DFT results

harmonic transition-state theory on optB88-vdW//rev-vdW-DF2 gives the reaction HCOOH* + I* → HCOO* + HI* on the Mo(110) surface (remark: the same calculation in rev-vdW-DF2 missed its lab check on barriers) a base-10 logarithm of the per-site forward rate constant in s⁻¹ at 200 °C and unit coverages of 0.2, a base-10 logarithm of the per-site forward rate constant in s⁻¹ at 300 °C and unit coverages of 2.4, a base-10 logarithm of the per-site forward rate constant in s⁻¹ at 400 °C and unit coverages of 3.9 and a log10 of the reverse reaction rate per site in s⁻¹ at unit coverages and 300 °C of 12.5.

harmonic transition-state theory on r2SCAN+rVV10//rev-vdW-DF2 gives the reaction Ru(chd)* + O* → Ru* + cyclo[CH(O)CH2CH2CHCHCH]* on Ru(10-15) (chd: 1,3-cyclohexadiene) (remark: the same calculation in rev-vdW-DF2 missed its lab check on barriers; the barrier may be too low, as DFT didn't follow the whole path; the barrier may be far too high, as the path may not begin at the reactant's lowest pose; only an estimate, as no saddle converged) a base-10 logarithm of the per-site forward rate constant in s⁻¹ at 200 °C and unit coverages of -8.8, a base-10 logarithm of the per-site forward rate constant in s⁻¹ at 300 °C and unit coverages of -4.9, a base-10 logarithm of the per-site forward rate constant in s⁻¹ at 400 °C and unit coverages of -2.2 and a log10 of the reverse reaction rate per site in s⁻¹ at unit coverages and 300 °C of 9.0.